Simulation summary

| Compound | Symmetry | Case | Functional | Result |
|---|---|---|---|---|
| AlN | P63mc, hexagonal | primary knock-on nitrogen atom, wurtzite (B4), 4-fold coordinated by Al, 192-atom box at 0 K, initial momentum tilted about 3° from [0001] and 69° from the bond vector toward a neighbor, with the Al atom 3.1 Å ahead lying 0.2 Å off the recoil axis, one simulation with 74 eV transferred to the struck atom | r²SCAN molecular dynamics | E_kin of the PKA at 2.47 fs 70.67 eV; E_kin of the PKA at 3.54 fs 67.93 eV; E_kin of the PKA at 5.37 fs 58.21 eV; E_kin of the PKA at 7.75 fs 12.54 eV; E_kin of the PKA at 11.95 fs 13.32 eV; E_kin of the PKA at 17.16 fs 11.39 eV |
| Si3N4 | - | primary knock-on nitrogen atom, β-Si3N4 structure, PKA off the threefold axes with 3 Si neighbors, 182-atom supercell, 0 K, recoil direction [-0.03 -0.1 0.13 1], 60° from the direction to a bonded neighbor, impact parameter 0.3 Å with the Si atom 3.4 Å ahead, single trajectory, PKA energy 56.3 eV | r²SCAN molecular dynamics | E_kin of the PKA at 26.09 fs 5.73 eV; E_kin of the PKA at 38.86 fs 4.70 eV; E_kin of the PKA at 58.11 fs 1.47 eV; E_kin of the PKA at 88.94 fs 0.38 eV; E_kin of the PKA at 130.76 fs 0.10 eV; E_kin of the PKA at 195.1 fs 0.11 eV |
| Si | Fd-3m | recoiling Si atom, bonded to 4 Si, 144-atom cell at 0 K, kicked along [1 0.47 0.85], 16° from pointing at a bonded neighbour, on a line that passes 0.7 Å from the Si atom 2.3 Å ahead, one trajectory after a recoil of 14.3 eV | r²SCAN molecular dynamics | E_kin of the PKA at 3.43 fs 13.28 eV; E_kin of the PKA at 5.83 fs 10.98 eV; E_kin of the PKA at 8.54 fs 6.98 eV; E_kin of the PKA at 12.15 fs 2.73 eV; E_kin of the PKA at 17.55 fs 1.81 eV; E_kin of the PKA at 25.17 fs 1.64 eV |
| Al2O3 | - | primary knock-on aluminum atom, corundum-type, 6-fold O coordination, 190-atom cell, T = 0 K, single 17.2 eV recoil event along [0.05 0.95 -1 -0.04], 38° from the vector to a bonded neighbor, aimed to pass 0.8 Å from the O atom 4.3 Å ahead | r²SCAN molecular dynamics | E_kin of the PKA at 4.12 fs 14.83 eV; E_kin of the PKA at 5.21 fs 13.46 eV; E_kin of the PKA at 7.58 fs 10.25 eV; E_kin of the PKA at 11.85 fs 6.47 eV; E_kin of the PKA at 17.23 fs 4.01 eV; E_kin of the PKA at 24.11 fs 2.26 eV |
| ordered Si0.5Ge0.5 | F-43m, cubic | primary knock-on silicon atom, struck atom bonded to 4 Ge, 20.6 eV transferred, single event, 144 atoms per cell, 0 K, initial momentum ~3° off [110] and 38° off the direction to a bonded atom, Si lying 3.9 Å downrange at a lateral offset of 0.2 Å | r²SCAN molecular dynamics | E_kin of the PKA at 415.71 fs 0.31 eV; E_kin of the PKA at 619.42 fs 0.04 eV; E_kin of the PKA at 932.42 fs 0.18 eV |